GGA-PBEsol gives LaNiSc2(110) surface [P4/mmm, No. 123] (11.4 Å thick film) a calculated band gap of 0.00 eV.
r2SCAN+rVV10+SOC predicts that the (10-10) surface of Sc6RuP2 [P-62m] (12.4 Å film) has a calculated band gap of 0.00 eV.
GGA-PBEsol predicts that the (010) surface of InAuAs2 [C2/m] (5.5 Å film) has a calculated band gap of 0.00 eV.
PBEsol+DMFT gives MnSiSr(100) surface [P4/nmm, No. 129] (5.9 Å thick film) a calculated band gap of 0.00 eV.
HSE gives CsHSe(110) surface [P21/m, No. 11] (10.8 Å thick film) a calculated band gap of 3.60 eV.
GGA-PBEsol predicts that a (100) thin film of HfSbY (about 8 Å thick, orientation given in the ordered crystal's axes, with lutetium in place of the outermost yttrium) has a calculated band gap of 0.00 eV.
HSE predicts that CGe8Sn(11-20) surface [R3m, No. 160] (5.9 Å thick film) has a calculated band gap of 0.00 eV.
r²SCAN gives Ag2CaGeS4(100) surface [I222, No. 23] (6.8 Å thick film) a calculated band gap of 1.75 eV.